Simulation summary

compound	case	functional	remark	result
gaseous PdF3⁻	singlet, anion of: palladium trifluoride	r2SCAN-D4//ωB97X-D3(BJ)	-	relative electronic energy of the triplet (singlet = 0) 0.19 eV
gaseous Rh(C2H4)2⁺	singlet, cation of: bis(ethylene)rhodium	r2SCAN-D4//ωB97X-D3(BJ)	a ground state's spin is unsure	relative electronic energy of the triplet (singlet = 0) 0.24 eV
gaseous Hf(SH)⁺	singlet, cation of: (sulfanyl)hafnium	PBE0-D3(BJ)//ωB97X-D3(BJ)	-	relative electronic energy of the triplet (singlet = 0) 0.16 eV
gaseous TaCl3(NH2)⁻	singlet, anion of: amidotrichlorotantalum	ωB97M-V//ωB97X-D3(BJ)	spin-contaminated	relative electronic energy of the triplet (singlet = 0) 0.16 eV
gaseous Ir(N2)⁻	singlet, anion of: (dinitrogen)iridium	PBE0-D3(BJ)//ωB97X-D3(BJ)	a ground state's spin is unsure	relative electronic energy of the triplet (singlet = 0) 0.25 eV
gaseous MnMe(CO)3	name: tricarbonyl(methyl)manganese	r2SCAN-D4//ωB97X-D3(BJ)	a ground state's spin is unsure	relative electronic energy of the triplet (singlet = 0) 0.32 eV; singlet–quintet electronic energy gap (E<sub>quintet</sub> − E<sub>singlet</sub>) 0.73 eV
gaseous Mo(NtBu)(OH)2	name: (tert-butylimido)dihydroxomolybdenum	PBE0-D3(BJ)//ωB97X-D3(BJ)	a ground state's spin is unsure	relative electronic energy of the triplet (singlet = 0) -0.09 eV
gaseous ZrOI⁻	singlet, anion of: iodooxozirconium	B2GP-PLYP-D3(BJ)//ωB97X-D3(BJ)	-	relative electronic energy of the triplet (singlet = 0) 0.13 eV
gaseous CHF=CF⁺	singlet, cation of: 1,2-difluorovinyl radical	r2SCAN-D4//ωB97X-D3(BJ)	a ground state's spin is unsure	relative electronic energy of the triplet (singlet = 0) -0.05 eV
gaseous MoCl2(CO)3	name: tricarbonyldichloromolybdenum	B2GP-PLYP-D3(BJ)//ωB97X-D3(BJ)	a ground state's spin is unsure	relative electronic energy of the triplet (singlet = 0) 0.18 eV
gaseous Ti(NMe2)2(OH)⁻	singlet, anion of: bis(dimethylamido)(hydroxo)titanium	r2SCAN-D4//ωB97X-D3(BJ)	a ground state's spin is unsure	relative electronic energy of the triplet (singlet = 0) 0.03 eV
gaseous IrS2⁻	singlet, anion of: iridium disulfide	B2GP-PLYP-D3(BJ)//ωB97X-D3(BJ)	-	relative electronic energy of the triplet (singlet = 0) 0.78 eV